DFT results

Zr2Ti6Si7Ge (Cm), neutral Si vacancy (site 1 of 5), 32-atom cell, from the pure elements / r2SCAN / E_form 2.67 eV